DFT results

DFT (r2SCAN) predicts that Y₄HgS₂ [Cmcm, #63] has a B0 of 79 GPa.
DFT (r2SCAN) gives ordered Hf₂.₅Zr₁.₅N [C2/m, #12] a net magnetic moment μ of 0.00 μB per atom.